Simulation summary

compound  symmetry  system  functional  remark  result
H2 on the 2×1 Ge(100) surface, each dimer half OH- and half H-terminated, with the OH ends all on one side of the row  -  undissociated, 0.78 molecules/nm²  r2SCAN+rVV10  -  shortest adsorbate-surface H(ads)···O(surf) contact (non-bonded) 2.48 angstrom; largest H-H bond length change upon adsorption 0.006 angstrom
zinc-blende InP  F-43m  Be migration by the interstitial mechanism, path: the lowest for long-range travel, charge +2  HSE06  a rival form or path lies close; the same calculation in r2SCAN missed its lab check  ΔP_min, lowest principal value of the transition-state elastic dipole tensor less the orientational average of the ground-state one (P > 0 for expansion) -4.0 eV; second-largest eigenvalue of the migration dipole tensor P_sad − ⟨P_gs⟩, ground state averaged over its orientations, positive sign for dilation -3.1 eV; maximum eigenvalue of the elastic dipole difference P_saddle − ⟨P_gs⟩, with ⟨ ⟩ the average over orientations (positive = expansive) 4.4 eV
amorphous Ga-Zn mixed oxide with a molar Ga-to-Zn ratio of 1:1  -  O atom (bonded to 2 Ga and 1 Zn at 1.83 to 1.91 Å), undefected host, quenched structure no. 7  LAK on r2SCAN geometries  such values missed their lab check; a learned potential made the glass  oxygen-17 quadrupolar coupling C_Q 5.47 MHz
zinc-blende gallium arsenide  #216  O substituting for As (OAs), total magnetic moment 0 μB for q = +1 and 1 μB for q = 0  DD-r2SCAN  one charge is never the lowest (negative U); from an extrapolated curve; such barriers missed their lab check, and real ones can be far lower  classical hole capture barrier at charge 0 from the configuration coordinate diagram 0.19 eV
am-Ga2O3  -  O atom (neighbours Ga at 1.79 Å (which has 4 O), Ga at 1.88 Å (5 O), Ga at 1.92 Å (6 O)), non-defective cell, melt-quench realization 5, spectrum broadened by 1 eV, photon energies calibrated using the experimental ZnO peak  r2SCAN with half a core hole  such values missed their lab check; a learned potential made the glass  photon energy at which the O K-edge absorption cross section first reaches 0.25 Mb 533.29 eV; centroid energy of the O K-edge absorption spectrum between 528 and 548 eV 539.74 eV; O K-edge XANES peak energy (peak 1 of 3) 536.0 eV; energy of the 2nd of 3 peaks in the O K-edge XANES 539.5 eV; position of the 3rd of 3 oxygen K-edge X-ray absorption peaks 542.2 eV
Pt2Si (diplatinum silicide)  #139  under uniaxial tension along [001], all other stress components relaxed  r²SCAN  -  stiffness of the softest long-wavelength acoustic mode at a tensile strain of 12.5% 14.2 GPa; stiffness of the softest long-wavelength acoustic mode at a tensile strain of 15% 8.0 GPa
NbN (niobium nitride)  #187  vacancy-mediated Mn diffusion, Nb-substitutional, in a pair with V_Nb, rich limits at Δμ_i = 0 or zero vacancy formation energy, whichever is reached first, without other compounds  PBEsol on r2SCAN geometries  the same calculation in r2SCAN missed its lab check; diffusion in real samples may be far faster  Q with thermal equilibrium vacancies (Nb-rich limit) 6.29 eV; Q with thermal equilibrium vacancies (N-rich limit) 3.63 eV
anatase TiO2  I41/amd  Co on Ti's site, charge 0, spin 1/2, about C2v symmetry, nucleus: Ti with 6 O at 1.92 to 2.00 Å, 3.03 Å from the atom with the most spin, mean of 2 alike  HSE06  hardly checked against measurements for such a metal; a lower, rearranged state exists  smallest-magnitude principal value of the ⁴⁷Ti hyperfine tensor -2.43 MHz; principal titanium-47 hyperfine parameter of intermediate magnitude -2.66 MHz; ⁴⁷Ti principal hyperfine coupling constant (largest in magnitude) -3.59 MHz; core spin-polarisation contribution to the ⁴⁷Ti Fermi contact term 0.01 MHz